Simulation summary

MgIn2Ga9 (P4/mmm, #123) / DFT (PBEsol) / density of states N(E) averaged over approximately EF ± 0.4 eV 0.407 states/eV per atom
Cr2C (dichromium carbide) (Fddd, #70) / revTPSS / density of states N(E) averaged over approximately EF ± 0.4 eV 0.779 states/eV per atom
BaMgAg2In2 (C2/m, #12) / r2SCAN meta-GGA / density of states N(E) averaged over approximately EF ± 0.4 eV 0.476 states/eV per atom
SnPtSe4 (P-3m1, #164) / rVV10 / density of states N(E) averaged over approximately EF ± 0.4 eV 0.208 states/eV per atom